Formula; Space group; Case; Theory; Remark; Result
wurtzite aluminum nitride; -; interstitial C, charge +3, spin 1/2, about C3v symmetry, nucleus: Al with 4 N at 1.86 to 2.01 Å, 2.45 Å from the atom with the most spin, mean of 3 alike; PBEsol on HSE06 geometries; "this charge is never the stable one; a lower, rearranged state exists"; "²⁷Al quadrupolar coupling constant 13.6 MHz; integrated spin magnetization in the atom's Voronoi volume 0.021 electrons"
alpha-Al2O3; R-3c; Hf on Al's site, charge 0, spin 1/2, about C3 symmetry, nucleus: Al with 6 O at 1.85 to 1.99 Å, 5.02 Å from the atom with the most spin, mean of 3 alike; PBEsol on HSE06 geometries; -; "²⁷Al quadrupolar coupling constant 2.37 MHz; integrated spin magnetization in the atom's Voronoi volume 0.003 electrons"
c-silicon; -; complex of substitutional Al and substitutional Al, charge -1, spin 1/2, about D3d symmetry, nucleus: Al with 3 Si at 2.40 to 2.41 Å and 1 Al at 2.64 Å, part of the defect and with the most spin, mean of 2 alike; r2SCAN on HSE06 geometries; -; "²⁷Al quadrupolar coupling constant 10.9 MHz; integrated spin magnetization in the atom's Voronoi volume 0.270 electrons"
sinoite (disilicon dinitride oxide); -; complex of a missing N atom and an Al-for-Si substitution, charge -1, spin 1/2, about C1 symmetry, nucleus: Al with 1 O at 1.73 Å and 2 N at 1.85 to 1.86 Å, part of the defect, 2.69 Å from the atom with the most spin; hybrid DFT (HSE06); -; "²⁷Al quadrupolar coupling constant 7.18 MHz; electric field gradient asymmetry parameter 0.55; integrated spin magnetization in the atom's Voronoi volume 0.098 electrons; site-projected net spin of s character (PAW sphere) -0.004 electrons; p contribution to the site's PAW-sphere spin magnetisation 0.008 electrons; integrated d spin density inside the atomic PAW sphere 0.019 electrons"